First-principles data

monoclinic ZrPbSi₂Ge₄ [Pm] by SevenNet-l3i5 (machine-learned potential) (remark: doubtful: it relaxed to a cell whose proportions differ from the given one's by over 8%) => mean atomic volume 23 Å³ per atom
hexagonal Sc₅CoSb₃ [P6₃/mcm] by DFT (PBE) => mean atomic volume 21 Å³ per atom
trigonal HfSnS₃Se [P3m1], -1.2% uniaxial strain parallel to [11̄00] by rev-vdW-DF2 => mean strain normal to the load axis 0.280 %
Pb2SnTiO6 [P4/mmm] by PBEsol0 => calculated lowest direct band-gap energy E_dir 3.718 eV